At the HISS level, S on N's site with added H near the interface of SiO2 on the polar faces of GaN (depth 3.9 Å in the GaN, Ga-polar (0001) face against SiO2, interface 1) (remark: one site in one model; a metastable level in HSE06; the same calculation in HSE06 missed its lab check) shows a transition level above valence band of GaN (+2/+1) of 3.79 eV and a transition level above valence band of GaN (+1/0) of 2.40 eV.
According to TASK, a near-interface O_i at the GaN(0001)/Al2O3 interface (3.2 Å into the GaN from interface 1, the Ga face, (0001), of GaN against Al2O3, bonded to 4 Ga at charge +2, bonded to 2 Ga + 1 N at charge 0) (remark: one site in one model; a metastable level in HSE06; includes a wider rearrangement of the stack; the defect moves or rebonds away from this site; the same calculation in HSE06 missed its lab check) has a transition level above valence band of GaN (+2/+1) of 0.93 eV and a transition level above valence band of GaN (+1/0) of 0.61 eV.